Computed values

formula, system, theory, remark, activation barrier from the adsorbed reactant [eV]
the reaction SiH3Cl* → SiH3* + Cl* on Si-terminated PtSi(011) (axes b < a < c) precovered with 5.1 F per nm², 1.58 nm² cell, RPBE//rev-vdW-DF2, "the reactant is unbound in this method, so this means little", 1.90
dissociation SiH2Cl2* → SiHCl2* + H* on the mixed Ru/Si-terminated RuSi(110) surface (CsCl structure) precovered with 3.1 PF3 per nm², 0.97 nm² cell, optB88-vdW//rev-vdW-DF2, the same calculation in rev-vdW-DF2 missed its lab check on clean surfaces' barriers; it may split as it lands, 0.23